- HoPtSb (space group F-43m): HSE06 hybrid DFT undoped Seebeck coefficient with scattering by density of states (600 K) -315 μV/K, undoped Seebeck coefficient with scattering by density of states (900 K) 4 μV/K
- La4N2Te2S (space group C2/m): HSE06 with spin–orbit coupling undoped Seebeck coefficient with scattering by density of states (600 K) 370 μV/K, undoped Seebeck coefficient with scattering by density of states (900 K) 122 μV/K
- Sb2Se3 (space group C2/m): r2SCAN with spin–orbit coupling (remark: The undoped crystal's own electrons and holes change the coefficient by 10 μV/K or more up to 10¹⁸ per cm³ at 600 K and up to 10¹⁹ at 900 K, and the second set's often at heavier doping and lower temperature too. Those values, of which some even have their sign reversed, hang on the gap, and on giving electrons and holes the same relaxation time. r2SCAN usually makes a gap too narrow. HSE06 gives these bands a gap of 0.75 eV) undoped Seebeck coefficient with scattering by density of states (300 K) -738 μV/K, undoped Seebeck coefficient with scattering by density of states (600 K) -393 μV/K, undoped Seebeck coefficient with scattering by density of states (900 K) -290 μV/K
- AgCuAl2Te4 (silver copper aluminum telluride) (space group I-4): r2SCAN with spin–orbit coupling undoped Seebeck coefficient with scattering by density of states (900 K) -782 μV/K
- AgCu3In4Te8 (silver copper indium telluride) (space group P1): HSE06 with spin–orbit coupling undoped Seebeck coefficient with scattering by density of states (600 K) -626 μV/K, undoped Seebeck coefficient with scattering by density of states (900 K) -415 μV/K
- MgPt3O6 (space group Cmmm): r2SCAN with spin–orbit coupling (remark: The undoped crystal's own electrons and holes change the coefficient by 10 μV/K or more up to 10¹⁹ per cm³ at 600 K and up to 10²⁰ at 900 K, and the second set's often at heavier doping and lower temperature too. Those values hang on the gap, and on giving electrons and holes the same relaxation time. r2SCAN usually makes a gap too narrow. HSE06 gives these bands a gap of 1.21 eV) undoped Seebeck coefficient with scattering by density of states (300 K) 793 μV/K, undoped Seebeck coefficient with scattering by density of states (600 K) 503 μV/K, undoped Seebeck coefficient with scattering by density of states (900 K) 378 μV/K
- GaAlTe2 (space group P-6m2): r2SCAN with spin–orbit coupling (remark: The undoped crystal's own electrons and holes change the coefficient by 10 μV/K or more up to 10¹⁸ per cm³ at 900 K, and the second set's often at heavier doping and lower temperature too. Those values hang on the gap, and on giving electrons and holes the same relaxation time. r2SCAN usually makes a gap too narrow. HSE06 gives these bands a gap of 1.10 eV) undoped Seebeck coefficient with scattering by density of states (600 K) 416 μV/K, undoped Seebeck coefficient with scattering by density of states (900 K) 250 μV/K
- W2MoSe4S2 (space group P3m1): HSE06 with spin–orbit coupling undoped Seebeck coefficient with scattering by density of states (600 K) -136 μV/K, undoped Seebeck coefficient with scattering by density of states (900 K) -166 μV/K
- Cu2In2SeS3 (space group C2): r2SCAN with spin–orbit coupling (remark: The undoped crystal's own electrons and holes change the coefficient by 10 μV/K or more up to 10¹⁹ per cm³ at 600 K and up to 10²⁰ at 900 K, and the second set's often at heavier doping and lower temperature too. Those values, of which some even have their sign reversed, hang on the gap, and on giving electrons and holes the same relaxation time. r2SCAN usually makes a gap too narrow. HSE06 gives these bands a gap of 1.09 eV) undoped Seebeck coefficient with scattering by density of states (300 K) -434 μV/K, undoped Seebeck coefficient with scattering by density of states (600 K) -192 μV/K, undoped Seebeck coefficient with scattering by density of states (900 K) -123 μV/K
- intermetallic TiRuRhAl (space group F-43m): HSE06 with spin–orbit coupling undoped Seebeck coefficient with scattering by density of states (300 K) 693 μV/K, undoped Seebeck coefficient with scattering by density of states (600 K) 357 μV/K, undoped Seebeck coefficient with scattering by density of states (900 K) 256 μV/K
- L12 TaIr3: r2SCAN with spin–orbit coupling (remark: The undoped crystal's own electrons and holes change the coefficient by 10 μV/K or more up to 10²¹ per cm³ at 300 K, up to 10²¹ at 600 K and up to 10²¹ at 900 K, and the second set's often at heavier doping and lower temperature too. Those values, of which some even have their sign reversed, hang on the overlap, and on giving electrons and holes the same relaxation time) undoped Seebeck coefficient with scattering by density of states (300 K) -8 μV/K, undoped Seebeck coefficient with scattering by density of states (600 K) -14 μV/K, undoped Seebeck coefficient with scattering by density of states (900 K) -17 μV/K
- TiSnS3 (space group Pnma): HSE06 with spin–orbit coupling undoped Seebeck coefficient with scattering by density of states (600 K) 580 μV/K, undoped Seebeck coefficient with scattering by density of states (900 K) 391 μV/K
- HoTe3 (space group Cmcm): r2SCAN with spin–orbit coupling (remark: The undoped crystal's own electrons and holes change the coefficient by 10 μV/K or more up to 10²¹ per cm³ at 300 K, up to 10²¹ at 600 K and up to 10²¹ at 900 K, and the second set's often at heavier doping and lower temperature too. Those values, of which some even have their sign reversed, hang on the overlap, and on giving electrons and holes the same relaxation time. r2SCAN can close a real gap) undoped Seebeck coefficient with scattering by density of states (300 K) -15 μV/K, undoped Seebeck coefficient with scattering by density of states (600 K) -27 μV/K, undoped Seebeck coefficient with scattering by density of states (900 K) -35 μV/K
- intermetallic YAuSn (space group P6_3mc): r2SCAN with spin–orbit coupling (remark: The undoped crystal's own electrons and holes change the coefficient by 10 μV/K or more up to 10²⁰ per cm³ at 300 K, up to 10²⁰ at 600 K and up to 10²⁰ at 900 K, and the second set's often at heavier doping and lower temperature too. Those values, of which some even have their sign reversed, hang on the overlap, and on giving electrons and holes the same relaxation time. r2SCAN can close a real gap. HSE06 gives these bands no gap) undoped Seebeck coefficient with scattering by density of states (300 K) 99 μV/K, undoped Seebeck coefficient with scattering by density of states (600 K) 93 μV/K, undoped Seebeck coefficient with scattering by density of states (900 K) 66 μV/K
- PrPt3B (praseodymium platinum boride) (space group P4mm): HSE06 hybrid DFT undoped Seebeck coefficient with scattering by density of states (300 K) 2 μV/K, undoped Seebeck coefficient with scattering by density of states (600 K) 4 μV/K, undoped Seebeck coefficient with scattering by density of states (900 K) 7 μV/K
- MgB2C2 (space group Cmce): HSE06 with spin–orbit coupling undoped Seebeck coefficient with scattering by density of states (900 K) -327 μV/K